Simulation summary

Compound, Symmetry, Case, Functional, Remark, ΔEf [eV atom⁻¹]
Rb2OsRuF12, C2, -, SevenNet-0 (machine-learned potential), -, -2.09
Mg3Sn3Se4Te2, C2/m, -, HSE, doubtful: it includes the strain energy of another functional's geometry, -0.70
triclinic HgCdGe2P3As, "P1, #1", -, WC, doubtful: it includes the strain energy of another functional's geometry, -0.03
Nb8Fe, I4/mmm, -, PET-OMat-S (machine-learned potential), -, 0.00
trigonal Ga2Ni2LaMg, "P-3m1, #164", -, LDA, -, -0.50
monoclinic CsIBr, "Cm, #8", "Cm ordering, 25% unlike pairs", GGA-PBEsol, -, -1.33
trigonal Sn2ScBa3O9, "P-3m1, #164", -, GGA-PBEsol, -, -2.56
AgCuF6, R-3, -, SevenNet-l3i5 (machine-learned potential), -, -1.22
tetragonal TlLi2Cl5, "I4mm, #107", -, r²SCAN, -, -1.35
rhombohedral ZnCd3Te4, "R3m, #160", -, SevenNet-l3i5 (machine-learned potential), -, -0.46
ZrSn2PtSe8, P2/m, -, vdW-DF2, -, -0.52
rhombohedral Al6SbAs5, "R3, #146", -, MACE-MPA-0 (machine-learned potential), -, -0.42
monoclinic Bi2Ag2CuFr3, "C2/m, #12", -, r²SCAN+D4+SOC, doubtful: it includes the strain energy of another functional's geometry, -0.20
orthorhombic InHg2AgS4, "Pmn21, #31", -, r²SCAN, -, -0.41
trigonal RhTeBr, "P3m1, #156", -, LDA, -, -0.58
rhombohedral VPbZnMgO6, "R3, #146", -, GGA-PBEsol, -, -1.89
rhombohedral Sc5SeS4, "R-3m, #166", -, HSE, -, -1.98
orthorhombic AgCu3, "Pmm2, #25", -, HSE, -, 0.08
orthorhombic Bi2TiBa, "Cmcm, #63", -, GGA-PBEsol, -, -0.46
Cu2HgGeS2Se2, Fmm2, -, r²SCAN, -, -0.34
tetragonal Zn3Au4Ti, "I4/mmm, #139", -, r²SCAN, doubtful: it includes the strain energy of another functional's geometry, -0.26
tetragonal Zn2SnCdTe4, "I-4, #82", -, LDA, -, -0.21
BaAg5, P6/mmm, -, LDA, doubtful: it includes the strain energy of another functional's geometry, -0.12
orthorhombic PdNiNb, "Pmmn, #59", -, rMS-RPBEl, doubtful: it includes the strain energy of another functional's geometry, -0.33
orthorhombic Nb2Se5, "Pmma, #51", -, r²SCAN, -, -0.48
PuCl3, -, 2D form, PET-OMat-S (machine-learned potential), -, -2.18
tetragonal HgNi2Sc3, "P4/mmm, #123", -, GGA-PBEsol, -, -0.51
trigonal TaZrSe2Te2, "P-3m1, #164", -, HSE06+D3(BJ), -, -0.98
rhombohedral Ga7P5Sb2, "R3m, #160", -, r²SCAN+D3(BJ), doubtful: it includes the strain energy of another functional's geometry, -0.35
orthorhombic CoFe7, "Pmmm, #47", -, r²SCAN, -, -0.07
Lu2GeTe, I-42d, -, r²SCAN, -, -0.72
rhombohedral Ni3CoGeSi3, "R3, #146", -, LDA, doubtful: it includes the strain energy of another functional's geometry, -0.48